First-principles data

## amorphous In-Ga oxide (In:Ga = 1:2), O atom (bonded to 3 In and 1 Ga; 2.43 Å from the defect) at interstitial H (charge -1; as H on metal; nearest metals Ga at 1.8 Å, In at 1.9 Å, In at 2.7 Å, Ga at 2.9 Å and Ga at 3.4 Å)
r2SCAN meta-GGA results
remark: such values missed their lab check; a learned potential made the glass; usually not the lowest form at this charge
quadrupole coupling C_Q of ¹⁷O: 1.58 MHz
field-gradient asymmetry η: 0.25